First-principles data

Task: estimate the ωB97M(2)//PBE0-D3(BJ) result for the gas-phase reaction SnEt4 + HF → SnEt3F + C2H6 (remark: not checked against measurements).
Answer: reaction enthalpy at 298 K -103.6 kJ/mol

Task: estimate the r2SCAN meta-GGA result for carbon substituting for nitrogen (C_N) in sinoite (disilicon dinitride oxide) (charge -1) (remark: such values missed their lab check; the frozen core may make Si's shifts 10 to 20% too large).
Answer: mean initial-state Si 2p binding energy shift of 3 atoms at 1.7 Å from the defect centre, relative to the pristine crystal -1.58 eV, initial-state Si 2p BE shift vs. pristine bulk (one atom, 3.1 Å from defect center) -0.68 eV and initial-state Si 2p BE shift vs. pristine bulk (one atom, 3.3 Å from defect center) -0.67 eV

Task: estimate the DFT-LDA result for wurtzite AlN with Gd on 33.3% of the cation sites (stress-free, one quasi-random Al32Gd16N48 cell, uniform polarization reversal through the layered hexagonal structure) (remark: not checked against measurements).
Answer: switching barrier E_b 212.5 meV per formula unit and energy of the switched state relative to the initial state, with the dopant sites unchanged 2.2 meV per formula unit

Q: What does r2SCAN meta-GGA give for interstitial B in zinc-blende SiGe (F-43m) (an ordered alloy, net spin 1 μB at charge 0 and 0 μB at charge -1, in a metastable form at charge -1) (remark: one charge is never the lowest (negative U); a lower electronic state was found; other motions may carry the capture; such barriers missed their lab check, and real ones can be far lower)?
A: The activation barrier for capture of a hole at charge -1, Marcus model is 0.25 eV.

Task: estimate the r2SCAN+rVV10//rev-vdW-DF2 result for the reaction B2* → 2 B* on Si-terminated PtSi(011) (axes b < a < c) (remark: the same calculation in rev-vdW-DF2 missed its lab check; the saddle has no imaginary mode on a rigid slab; the barrier may be too low, as DFT didn't follow the whole path).
Answer: forward barrier E_a,fwd, referenced to the adsorbed reactant 1.29 eV

Q: What does transition-state theory on r2SCAN+rVV10 give for the reaction Ru(CO)3(tmm·H)* + H2 → Ru(CO)2(tmm·H)(H2)* + CO on amorphous TiO2 (4.1 OH per nm²) with Ru(tmm)(CO)3 chemisorbed as O-Ru(CO)3(tmm·H)* via H transfer from O-H* to the tmm ligand (1.46 nm² cell, gas at 10 Pa) (remark: not checked against measurements; a lower path may exist; one patch of a glass that a learned potential made; with estimated vibrations)?
A: The log10 of the net rate per site in s⁻¹ at 150 °C, for this reaction in the absence of competing ones is -15.2, the log10 of the net rate per site in s⁻¹ at 250 °C, for this reaction in the absence of competing ones is -11.6, the log10 of the net rate per site in s⁻¹ at 350 °C, for this reaction in the absence of competing ones is -9.2 and the log10 of the net rate per site in s⁻¹ at 450 °C, for this reaction in the absence of competing ones is -7.5.

Q: What does optB88-vdW//rev-vdW-DF2 give for the reaction cyclo[CH(SiCl)CHCHCHCH]* → (Cp)* + SiCl* on Ni/Si-terminated NiSi(010) (axes b < a < c) (remark: the same calculation in rev-vdW-DF2 missed its lab check)?
A: The forward barrier E_a,fwd, referenced to the adsorbed reactant is 0.66 eV.

Q: What does HISS give for Cl on O's site in amorphous Ga2O3 (at an O site originally bonded to Ga at 1.81 Å, Ga at 1.87 Å, Ga at 1.92 Å) (remark: a learned potential made the glass; not checked against measurements; one site in one model)?
A: The E_CBM - E(+1/-1) is 0.38 eV.

Q: What does DFT (PBEsol) give for NaCl-type AlN with Gd substituting 8.33% of the cations (stress-free, one quasi-random Al44Gd4N48 cell) (remark: the same calculation in r2SCAN+rVV10 missed its lab check)?
A: The energy difference from the wurtzite phase, E − E_wurtzite is 275.5 meV per formula unit.

Task: estimate the r2SCAN meta-GGA result for indium substituting for titanium (In_Ti) in titanium trialuminide (I4/mmm) (rich limits set by the pure elements or spontaneous vacancies, ignoring other compounds) (remark: not checked against measurements).
Answer: E_sol(In), Ti-rich, μ_In = E_bulk(In) 3.21 eV and E_sol(In), Al-rich, μ_In = E_bulk(In) 1.46 eV

Q: What does HSE06 on r2SCAN geometries give for an O atom (bonded to 3 In and 1 Zn; 2.84 Å from the defect) at an O vacancy (charge +2; the missing O was bonded to 1 In and 2 Zn; nearest metals Zn at 2.2 Å, In at 2.6 Å, Zn at 2.9 Å, Zn at 3.2 Å and In at 3.2 Å) in amorphous phase of In-Ga-Zn-O with 3:1:2 cation stoichiometry (remark: such values missed their lab check; a learned potential made the glass)?
A: The ¹⁷O C_Q is 3.56 MHz.

Task: estimate the r2SCAN+rVV10 result for the 180° domain boundary on (21-30) in wurtzite Al0.083Ga0.917N (an IDB* with a kink every 2½ cells, whose step moves those kinks, one random arrangement of 216 sites).
Answer: lattice parameter a of a single domain 3.170 angstrom and single-domain lattice parameter c 5.160 angstrom

Q: What does r2SCAN meta-GGA give for Al3Sc (Pm-3m) (L12 structure, in tension along [100], other stresses relaxed)?
A: The min. phonon freq. (10% tensile strain, small-supercell q-points, excl. Γ acoustic modes, imaginary if < 0) is 2.86 THz and the min. phonon freq. (12.5% tensile strain, small-supercell q-points, excl. Γ acoustic modes, imaginary if < 0) is 1.27 THz.

Q: What does transition-state theory on ωB97M-V//r2SCAN+rVV10 give for the reaction O-H* + Ru(tmm)(CO)3 → O-Ru(CO)3(tmm·H)* (Ru(tmm)(CO)3 = tricarbonyl(trimethylenemethane)ruthenium) at a full inhibitor layer of ethanol (bound by EtOH + OH* → C2H5O* + H2O; 5.9 per nm²), less one molecule per cell, on amorphous HfO2 with 6.7×10¹⁴ OH/cm² (1.19 nm² cell, gas at 10 Pa) (remark: not checked against measurements; from a constrained structure, not a true saddle; one patch of a glass that a learned potential made; with estimated vibrations)?
A: The log10 k_fwd (k_fwd in s⁻¹, adsorbed reactant) at 250 °C is -12.2.

Q: What does rev-vdW-DF2 give for the CH3CH(OH)CH2NCH2* → CH3CH(O)CH2NCH2* + H* step on the Ni-terminated δ-Ni2Si(100) slab (axes b < a < c) (remark: this method missed its lab check)?
A: The forward barrier E_a,fwd, referenced to the adsorbed reactant is 0.80 eV and the energy of the activated complex relative to the reactant in the gas phase is -1.09 eV.

Q: What does r2SCAN+rVV10 give for polar orthorhombic (Pca21) Hf0.5Zr0.5O2 with Al on 12.5% of the cation sites and Ta on 12.5% of the cation sites (stress-free, one quasi-random Hf12Zr12Al4Ta4O64 cell, uniform polarization reversal with the polar and spacer layers swapping roles) (remark: not checked against measurements)?
A: The switching barrier E_b is 21.2 meV per formula unit, the energy of the switched state relative to the initial state, with the dopant sites unchanged is 7.2 meV per formula unit and the P_s along c (ΔP/2) is 36.8 μC/cm².

Task: estimate the r2SCAN+rVV10 result for the reaction SiMe3(NMe2) → SiMe3* + NMe2* (SiMe3(NMe2) = (dimethylamino)trimethylsilane) on CoSi2(111) (bare, Si-Co-Si termination) (1.10 nm² cell).
Answer: Bader net atomic charge of the reacting Si at the saddle point 2.47 e and Bader net atomic charge of the reacting N at the saddle point -1.45 e

Task: estimate the PBEsol on r2SCAN+rVV10 geometries result for the RP-type layered perovskite Sr2SnO4 (stress-free, space group P42/ncm, the ideal Ruddlesden-Popper cell's axes a ≤ b) (remark: not checked against measurements).
Answer: average a-axis dynamical effective charge of strontium 2.37 e, bb component of the Born effective charge tensor averaged over Sr sites 2.37 e, average Born effective charge of Sr along the c axis 2.63 e, average a-axis dynamical effective charge of tin 4.28 e, bb component of the Born effective charge tensor averaged over Sn sites 4.28 e and average Born effective charge of Sn along the c axis 3.58 e

Q: What does r2SCAN meta-GGA give for hafnium substituting for aluminum (Hf_Al) in sapphire (alumina) (net spin 1 μB at charge 0 and 0 μB at charge -1) (remark: such energies were too low in their lab check)?
A: The vertical defect-to-conduction-band transition energy, initial charge -1 is 2.85 eV and the vertical emission energy for radiative hole capture at charge state -1 is 4.30 eV.

Q: What does PBE0-D3(BJ)//ωB97X-D3(BJ) give for the gas-phase dissociative ionization e⁻ + InMe2(CH2Ph) → InMe(CH2Ph) + CH3⁺ + 2 e⁻ (remark: not checked against measurements)?
A: The 0 K thermochemical threshold energy is 12.52 eV.

Q: What does DFT-LDA give for a bilayer of WSSe (S-W-Se from the bottom) in AbA CaC stacking (sites lettered from the bottom, anions in capitals) (remark: not checked against measurements)?
A: The E_v vs. top-surface vacuum level is -4.574 eV and the E_C − E_vac,top is -3.572 eV.

Task: estimate the ωB97M-V//ωB97X-D3(BJ) result for the gas-phase dissociation In(OiPr)3⁻ → In(OiPr)2 + OiPr⁻ (remark: not checked against measurements).
Answer: dissociation energy at 0 K 2.81 eV

Q: What does r2SCAN+rVV10//rev-vdW-DF2 give for the reaction Cu(Cp)* → Cu(cyclo[CCHCHCHCH])* + H* on Al-terminated θ-CuAl2(001) (remark: the same calculation in rev-vdW-DF2 missed its lab check)?
A: The forward barrier E_a,fwd, referenced to the adsorbed reactant is 1.40 eV.

Q: What does r2SCAN+rVV10 give for the removal of one surface atom as GaCl3(g) on amorphous InGaZnO4 with 12.0 HCl nm⁻² adsorbed on the clean surface (1.16 nm² cell) (remark: not checked against measurements; a rebuilt layer, which a real surface needn't reach; an upper bound; one patch of a glass that a learned potential made)?
A: The lowest-energy removal cost among the sites examined, any ligands taken off the surface is 3.83 eV.

Task: estimate the ωB97M-V//ωB97X-D3(BJ) result for the ZnCl2···SiH3 pre-reaction complex for gas-phase abstraction leading to ZnCl + SiH3Cl (doublet) (remark: not checked against measurements).
Answer: enthalpy change from the free reactants at 298 K -27.0 kJ/mol

Q: What does HISS give for an oxygen interstitial (O_i) in hexagonal gallium nitride (net spin 1 μB at charge -1 and 0 μB at charge -2, in a metastable form at charge -1) (remark: one charge is never the lowest (negative U); such values missed their lab check)?
A: The photon energy of vertical emission on electron capture at charge -1, if radiative is 0.55 eV, the vertical defect-to-conduction-band transition energy, initial charge -2 is 2.85 eV, the vertical emission energy for radiative hole capture at charge state -2 is 1.20 eV and the vertical valence-band-to-defect transition energy, initial charge -1 is 3.51 eV.

Task: estimate the ωB97M-V//ωB97X-D3(BJ) result for gaseous (CF3)2CCH (remark: not checked against measurements).
Answer: adiabatic ionisation energy 9.58 eV

Task: estimate the rev-vdW-DF2 result for atomic Ru adsorbed on Ru(0001) precovered with 5.9 CO per nm² (1.02 nm² cell).
Answer: net charge of the adsorbed species by Bader analysis 0.03 e, adsorption-induced work function change -0.34 eV and highest harmonic wavenumber of the adsorbate 212 cm-1

Task: estimate the r2SCAN-D4//PBE0-D3(BJ) result for the gas-phase reaction GaMe2(OMe) → GaMe2 + OMe (remark: not checked against measurements).
Answer: bond-breaking enthalpy at 298 K 374.5 kJ/mol

Q: What does r2SCAN with a full core hole give for an O atom (neighbours In at 2.12 Å (which has 6 O), In at 2.14 Å (5 O), In at 2.20 Å (6 O), Zn at 2.26 Å (5 O)) in amorphous phase of In-Ga-Zn-O with 4:2:3 cation stoichiometry (defect-free, quenched sample 4, 1 eV broadening, energy scale calibrated to ZnO's measured peak) (remark: such values missed their lab check; a learned potential made the glass)?
A: The photon energy at which the O K-edge absorption cross section first reaches 0.25 Mb is 531.52 eV, the center of mass of the O K-edge XAS spectrum between 528 and 548 eV is 538.16 eV, the photon energy of the 1st of 2 absorption maxima at the oxygen K edge is 533.5 eV and the photon energy of O K-edge absorption peak 2 of 2 is 538.8 eV.

Q: What does PBEsol + Kubo-Greenwood give for randomly placed Ir atoms on Si sites in IrSi (Pnma) (6.0 per 100 lattice sites, or 12% of the Si sites, atoms at rest, averaged over directions) (remark: not checked against measurements; part may come from the host's own distortion; a cell changed shape, which a film might not allow)?
A: The residual resistivity ρ_0 is 215 μΩ cm and the concentration-normalised residual resistivity of the defects is 36 μΩ cm per % of sites.

Task: estimate the PBE0-D3(BJ)//ωB97X-D3(BJ) result for the gas-phase dissociative ionization e⁻ + SiFClBr2 → SiFBr2⁺ + Cl + 2 e⁻ (remark: not checked against measurements).
Answer: 0 K thermochemical threshold energy 12.57 eV